First-principles data

r2SCAN predicts that Al5P2As2Sb in R3m has an electron effective mass of 0.33 m_e. r2SCAN+D3(BJ) predicts that ZnBi2Se4 in R3m (remark: doubtful) has an electron effective mass of 0.80 m_e. PBEsol predicts that MgZn2HgSe4 in I-4 has an electron effective mass of 0.08 m_e. LDA predicts that KCdBiBr6 in P312 has an electron effective mass of 0.71 m_e. AK13 predicts that Cd6MgZnS6Se2 in Fmm2 (biaxially strained by +3.6% in the (010) plane, cell otherwise fixed) has an electron effective mass of 0.29 m_e. r2SCAN+D3(BJ) predicts that RbCdCl2Br in P4/mmm (+1% strain applied along the [001] axis) has an electron effective mass of 0.25 m_e. TASK gives O2ClF in Cc (remark: doubtful) an electron effective mass of 4.88 m_e. r2SCAN gives Ba3SrGe2O8 in Amm2 ([100]–[010] shear strain: +4.5%) an electron effective mass of 0.43 m_e. PBEsol gives ZnMg4SeTe4 in Imm2 an electron effective mass of 0.16 m_e. r2SCAN gives β-NaC2N3 (remark: doubtful) an electron effective mass of 2.14 m_e. PBEsol gives HgPb4S5 in R-3m an electron effective mass of 0.17 m_e. r2SCAN gives Cu4ZnCdSi2S4Se4 in P1 (-0.5% strain applied along the [010] axis) an electron effective mass of 0.18 m_e. r2SCAN+D4 gives C5H8NO3PS in P21/c (at 4.5 GPa) (remark: doubtful) an electron effective mass of 5.70 m_e. PBEsol gives Bi2ScS4Cl in C2/m (under 1.5 GPa) an electron effective mass of 0.26 m_e. r2SCAN predicts that GeO2 in C2/m (-0.5% uniaxial strain along [001]) has an electron effective mass of 0.53 m_e. LDA gives C10H5Cl2NO2 in P-1 (under 2 GPa) (remark: doubtful) an electron effective mass of 6.14 m_e. rVV10 predicts that C16H10ZnN4O2 in P-1 (remark: doubtful) has an electron effective mass of 4.99 m_e. HSE06 predicts that MgPbZn2Te4 in Amm2 has an electron effective mass of 0.20 m_e. PBEsol gives Rb2CdGeSe4 in I-4 (+4.5% shear strain between [100] and [001]) an electron effective mass of 0.27 m_e. LDA predicts that RbTlAu2I4 in I222 (remark: doubtful) has an electron effective mass of 0.64 m_e. LDA predicts that Pb2HFBr2 in P-4m2 has an electron effective mass of 0.36 m_e. HSE06+D3(BJ) predicts that C8H8I4 in P2_1/c (+1% strain applied along the [010] axis) has an electron effective mass of 1.66 m_e. r2SCAN gives CaInNO in Pca21 an electron effective mass of 0.28 m_e. r2SCAN+rVV10+SOC gives C6H6INO in P2_1 (under 1.5 GPa) (remark: doubtful: the cell may not be fully relaxed) an electron effective mass of 3.99 m_e.